Computed values

We ran HSE06 on w-AlN with 33.3% Sc on the cation sublattice, ordered as complete columns parallel to c (fully relaxed Al32Sc16N48 supercell, single-domain) and found that its piezoelectric modulus e33 is 2.42 C m⁻², its piezoelectric modulus e31 is -0.73 C m⁻², its piezoelectric modulus e15 is -0.25 C m⁻² and its e31,f is -2.15 C m⁻².